Simulation summary

| Formula | Symmetry | System | observed | Theory | Remark | Result |
|---|---|---|---|---|---|---|
| (112̄0)-oriented Mg₆Pd₂Cu surface | P3̄m1, #164 | film thickness 4.6 Å | - | GGA-PBEsol | - | surface energy 0.84 J/m2 |
| beta-MoB₂ | - | point defect Pd_Mo, Pd doping level: 25% | - | r2SCAN meta-GGA | - | lattice parameter a 3.006 angstrom; c lattice constant 21.25 angstrom; doped-site bond distance d_avg, averaged over the 10 nearest neighbours 2.469 angstrom; ΔV/V (per-atom volumes) 1.319 % |
| KBa3Nb4O12 | P4/mmm | - | - | r2SCAN+SOC | - | density of states N(E) averaged over approximately EF ± 0.4 eV 0.230 states/eV per atom |
| Be2Zn5S4Se3 | R3m | Bi substituting for Se (site 1 of 3), 1 in 9 | - | HSE06 hybrid DFT | - | calculated energy gap between occupied and unoccupied states 0.000 eV |
| Pd₅AgSi | P4/mmm, #123 | point defect Mg_Ag, sublattice concentration 1/4 | - | HSE06 hybrid DFT | - | substitution energy E_sub -1.98 eV |
| (112̄0)-oriented LaLuO₃ surface | P3m1, #156 | film thickness 7.5 Å | - | SCAN | doubtful: it includes the strain energy of another functional's geometry | surface energy 1.16 J/m2 |
| TaRu3Al2 | P4/mmm | Zr substituting for Ta, 1 in 4 | - | r2SCAN+SOC | - | density of states N(E) averaged over approximately EF ± 0.4 eV 0.428 states/eV per atom |
| (112̄0)-oriented HgBiAs surface | R3m, #160 | film thickness 4.0 Å | - | SG4 | - | workfunction 4.27 eV |
| (111)-oriented Fe surface | Fm3̄m, #225 | film thickness 9.8 Å | Fe (bcc, Im-3m): mean surface energy 2.1 J/m² | rMS-RPBEl | doubtful | surface energy 2.35 J/m2 |
| CsSr₂Nb₃O₁₀ | P4/mmm, #123 | point defect Ir_Nb (6-fold site), sublattice concentration 1/6 | - | r2SCAN meta-GGA | - | lattice parameter a 3.924 angstrom; c lattice constant 15.40 angstrom; doped-site bond distance d_avg, averaged over the 6 nearest neighbours 1.937 angstrom; ΔV/V (per-atom volumes) -1.048 % |
| Zr3RuFe2 | P4/mmm | neutral Ru vacancy, 24-atom cell, from the pure elements | - | PET-OMat-S (machine-learned potential) | - | ΔEf 2.12 eV |
| RuPt₁₂Pd₃ | P4/mmm, #123 | point defect Au_Pt (site 4 of 5), sublattice concentration 1/24 | - | OFR2 | doubtful: it includes the strain energy of another functional's geometry | substitution energy E_sub 0.48 eV |
| ZrPt₅Zn₄ | P4/mmm, #123 | - | - | PET-OMAD-S (machine-learned potential) | without LO-TO splitting | top zone-centre optical mode 214 1/cm |
| HfNb6Mo2 | - | (001) film, about 9 Å thick (on the ordered crystal's own axes), with Ta for the outermost Nb | - | DFT-LDA | - | workfunction 3.41 eV |
| (100)-oriented In₆GaSn₂ surface | C2/m, #12 | film thickness 18.6 Å | - | GGA-PBEsol | - | surface energy 0.54 J/m2 |
| (110)-oriented YAuAgIn surface | F4̄3m, #216 | film thickness 7.3 Å | - | HSE06 hybrid DFT | doubtful: it includes the strain energy of another functional's geometry | surface energy 1.04 J/m2 |